Simulation summary

| Crystal | Case | Method | Remark | Vacuum level of the positively polarized surface relative to the negatively polarized surface [eV] |
|---|---|---|---|---|
| substrate-free ZrO2 film with a thickness of 6 cation layers, cut parallel to the (101) plane of the polar Pca21 crystal | Ps along c, 1×2 surface mesh, O²⁻ added to and removed from the positive and negative faces respectively, 1 each per 74 Å² cell | HSE06 on r2SCAN+rVV10 geometries | not checked against measurements | 0.28 |